As interface diffusion at the Rh(111) ∥ α-Al2O3(0001) CSL interface (Al-terminated), 3:1 heterointerface supercell, azimuthal angle 30°, misfit strain of -2.2% and -2.2% accommodated in Al2O3
functional: DFT (PBEsol)
remark: the same calculation in r2SCAN missed its lab check; an idealized interface; the cell's two interfaces act on each other across the thin layer
energy of substitutional As above the most favourable As configuration there: 0.00 eV
energy of the As–vacancy pair on the Rh lattice sites above the As ground-state configuration there: 0.18 eV